First-principles data

We ran PET-OMAD-S (machine-learned potential) on Au$_{3}$ZnSn$_{3}$ (No. 148) and found that its cell volume per atom is 22.1 Å³/atom.
When Al5GaNP3As2 (Pm) is calculated with r²SCAN, the ρ$_{calc}$ is 3.319 g/cc, the average distance from each atom to its closest neighbor is 2.232 Å, the a is 6.559 Å, the unit-cell edge length b is 3.783 Å, the c lattice constant is 9.304 Å and the ∠(a, c) of the conventional cell is 90.27 degrees.
We ran WC on the (100) surface of InGaTe3 (C2) (19.1 Å film) (remark: doubtful: the cell's symmetry or starting geometry may have kept it from a lower structure) and found that its VBM depth below vacuum is 5.02 eV.
We ran GGA-PBEsol on BaY2S3 (P-3m1) and found that its near-Fermi-level density of states (DOS, window half-width ≈ 0.4 eV) is 0.381 states/eV per atom.
When the (1 0 0) surface plane of ordered Sn$_{0.2}$Ge$_{0.8}$ (No. 88) (9.2 Å film with H-terminated surfaces) is calculated with HSE, the theoretical electronic band gap is 2.03 eV.
We ran HSE on CdAuIn (No. 216) and found that its near-Fermi-level density of states (DOS, window half-width ≈ 0.4 eV) is 0.291 states/eV per atom.
We ran r2SCAN+rVV10 on Br$_{F}$ in KFeFCl$_{2}$ (No. 123) (site fraction 1/6) and found that its substitution energy is 3.09 eV.
When the (001) surface of CoSeS (P213) (8.3 Å film) is calculated with v2-sregTM, the near-Fermi-level density of states (DOS, window half-width ≈ 0.2 eV) is 0.565 states/eV per atom.
When the (1 1 0) surface plane of AgAl$_{8}$ (No. 139) (12.1-Å-thick slab) is calculated with r2SCAN+SOC, the surface formation energy is 1.07 J/m².
We ran LAK on Sb$_{Se}$ (next to 3 W) in TaW$_{3}$S$_{4}$Se$_{4}$ (No. 25) (site fraction 1/8) and found that its near-Fermi-level density of states (DOS, window half-width ≈ 0.4 eV) is 0.414 states/eV per atom.
When the (11-20) surface plane of CsBiSTe (No. 160) (6.5-Å-thick slab) is calculated with r²SCAN, the VBM depth below vacuum is 4.85 eV.
We ran r2SCAN+D3(BJ) on As$_{Se}$ (site 5 of 5) in Zr$_{2}$Sn$_{3}$S$_{5}$Se$_{5}$ (No. 156) (site fraction 1/15) (remark: doubtful) and found that its substitution energy is 2.43 eV.
When HgZnC4N4S4 (P1) is calculated with GW (G₀W₀@r2SCAN), the theoretical max. energy gap near E$_{F}$ is 4.557 eV and the theoretical E$_{LUMO}$ − E$_{HOMO}$ is 4.557 eV.
When the (110) surface of AgHS (Ama2) (4.3 Å film) is calculated with HSE12s, the electron affinity χ is 2.31 eV.
When the (1 0 0) surface plane of NaCaClBr$_{2}$ (No. 63) (6.2-Å-thick slab) is calculated with r²SCAN, the average distance from each atom to its closest neighbor is 2.775 Å, the separation of the film's two opposite outermost atomic planes is 5.952 Å and the closest atom–atom distance is 2.678 Å.
We ran GGA-PBEsol on Nb$_{4}$MnRuIr$_{6}$ (No. 12) (remark: doubtful: it relaxed to a cell whose proportions differ from the given one's by over 8%) and found that its magnetic moment per atom is 0.08 μB/atom.